Calculated properties

* Pb₂FeMoO₆ in #87: MACE-MPA-0 (machine-learned potential) (remark: without LO-TO splitting) highest zone-center phonon 639 cm⁻¹
* ZnPb2S2Se in C2: vdW-DF2 (remark: without LO-TO splitting) highest zone-center phonon 249 cm⁻¹
* Co₃Ni₈ in #12: SevenNet-l3i5 (machine-learned potential) (remark: without LO-TO splitting) highest zone-center phonon 306 cm⁻¹
* ZnSnSeTe in #156: rVV10 (remark: without LO-TO splitting) highest zone-center phonon 200 cm⁻¹
* Cu₃IrCd₈ in #221: PBEsol (remark: without LO-TO splitting) highest zone-center phonon 179 cm⁻¹
* TaAu₅ in #189: PET-OMat-S (machine-learned potential) (remark: without LO-TO splitting) highest zone-center phonon 148 cm⁻¹
* CaLaZn in #107: MACE-MPA-0 (machine-learned potential) (remark: without LO-TO splitting) highest zone-center phonon 143 cm⁻¹
* Fr₃Na₂AgSbP in #160: PET-MAD-S 1.6 (machine-learned potential) (remark: without LO-TO splitting) highest zone-center phonon 294 cm⁻¹
* Y₂Ga₂Sn₂N in #139: PET-MAD-S 1.6 (machine-learned potential) (remark: without LO-TO splitting) highest zone-center phonon 555 cm⁻¹
* C3H9In in P42/n, at 4.5 GPa: r2SCAN+D3(BJ) (remark: without LO-TO splitting) highest zone-center phonon 3232 cm⁻¹
* HfFeH in Pmma: SevenNet-l3i5 (machine-learned potential) (remark: without LO-TO splitting) highest zone-center phonon 1393 cm⁻¹
* C₆H₆N₂O₂ in #33: rVV10 (remark: without LO-TO splitting) highest zone-center phonon 3354 cm⁻¹